Calculated properties

compound; symmetry; system; functional; remark; result
amorphous In-Ga-Zn oxide (In:Ga:Zn = 3:2:1); -; "O atom (bonded to 1 In, 1 Ga and 1 Zn; 3.52 Å from the defect) at interstitial H (charge -1; as a hydroxyl; nearest metals Ga at 2.4 Å, In at 2.5 Å, In at 2.8 Å, In at 3.0 Å and In at 3.6 Å)"; LAK on r2SCAN geometries; "such values missed their lab check; a learned potential made the glass; it may ionize in a larger cell; metals trap two of the electrons, and in HSE06 such forms are almost never as stable as charge +1"; ¹⁷O quadrupole coupling C_Q (eQV_zz/h) 3.74 MHz
amorphous indium gallium zinc oxide with an atomic ratio of In:Ga:Zn = 5:1:6; -; "O atom (bonded to 3 In and 1 Zn; 3.80 Å from the defect) at an O vacancy holding one H (charge +1; as H on metal; the missing O was bonded to 3 In; nearest metals In at 2.1 Å, In at 2.3 Å, In at 2.5 Å, Zn at 3.4 Å and In at 3.5 Å)"; DFT-r2SCAN; "such values missed their lab check; a learned potential made the glass"; "¹⁷O quadrupole coupling C_Q (eQV_zz/h) 2.91 MHz; EFG asymmetry parameter η 0.56"
the reaction H2* + Cl* → HCl* + H* on Al-terminated D023-ZrAl3(110); -; -; RPBE//rev-vdW-DF2; not checked against measurements; reaction energy at infinite separation of the adsorbed species 1.29 eV
vanadium aluminum carbide (V₂AlC); P6₃/mmc, no. 194; Ta incorporated on the Al sublattice (Ta_Al); DFT-r2SCAN; -; "local magnetic moment on Ta 0 μ_B; relaxation volume ΔV_rel 3.7 Å3; closest Ta-V contact 2.74 Å; closest Ta-Al contact 2.88 Å"
CuInP₂S₆-type AgBiP₂Se₆ monolayer; -; relaxed from a polar start, dipole up; DFT (LDA); not checked against measurements; calculated bandgap 1.4 eV
gallium zinc oxide (amorphous, 2 Ga per 1 Zn); -; "Ga atom (bonded to 4 O; 3.54 Å from the defect) at an O vacancy holding one H (charge +1; as H on metal; the missing O was bonded to 2 Ga and 2 Zn; nearest metals Ga at 2.2 Å, Zn at 2.4 Å, Ga at 2.4 Å, Zn at 2.6 Å and Ga at 3.5 Å)"; LAK on r2SCAN geometries; "such values missed their lab check; a learned potential made the glass"; ⁷¹Ga quadrupolar coupling constant C_Q -14.2 MHz
Mg/Si co-doped rocksalt Al₀.₇₅Sc₀.₂₅N with 4.17% Mg and 4.17% Si on the cation sites; -; 0 GPa, Al₃₂Sc₁₂Si₂Mg₂N₄₈ quasirandom supercell, single configuration; HSE06 on r2SCAN+rVV10 geometries; not checked against measurements; "valence-band-edge shift from the wurtzite phase, referenced to the anions 0.96 eV; LUMO level relative to the wurtzite phase's LUMO, aligned at the anions -0.48 eV"
elementary step Ni(C₂H₄)Cl* + * → NiCl* + C₂H₄* on Ni(111); -; -; RPBE//rev-vdW-DF2; this method puts whole depositions too far uphill; reaction energy at infinite separation of the adsorbed species 0.55 eV
Si₃H₈* → SiH₃SiHSiH₃* + H* on Co/Si-terminated CoSi(100) with 1.9 EtCp/nm² preadsorbed; -; cell cross-section 1.56 nm^2; RPBE//rev-vdW-DF2; "the barrier may be too high, as the path starts above the reactants' lowest state; the clean surface's cell may differ in width; the clean surface's value is doubtful"; ΔETS relative to the clean surface (gas-phase reference for both) 1.14 eV
N vacancy near the interface of SiO2 on Si3N4 (model 2); -; distance to interface 2 = 2.2 Å, in a-Si₃N₄, Si coordination number 3; DFT-HSE06; "one site in one model; a metastable level; the glass itself may hold the carrier; the defect moves or rebonds away from this site; this method missed its lab check; includes rebonding"; "vertical trap level ET − EV(a-Si₃N₄) for charge -3 → -2 2.92 eV; lattice relaxation energy following the vertical -3 → -2 transition 1.10 eV; ΔQ between the relaxed geometries of charge states -2 and -3 14.6 amu^½ Å"
coherent rutile TiO₂/GeO₂ multilayer with periodic (101) stacking; -; 3/1 cation-layer period, stress-free, P21/c symmetry, axes of the parent rutile cell; DFT-PBEsol; "the same calculation in r2SCAN+rVV10 missed its lab check; undoped rutile TiO2 comes out much too soft"; "frequency of the soft mode polarized along a 39 cm-1; soft-mode frequency along the b axis 104 cm-1; soft phonon frequency for polarization along c 39 cm-1; relative contribution of the soft mode to the lattice dielectric constant along a 0.71; ratio of the soft-mode dielectric strength to the ionic permittivity along b 0.31; relative weight of the soft mode in the phonon part of the permittivity (E ∥ c) 0.66"
CHC(O)CCHO + O → CC(O)CCHO + OH reaction with all species adsorbed on Ir(100); -; -; rev-vdW-DF2; not checked against measurements; reaction energy at infinite separation of the adsorbed species 0.28 eV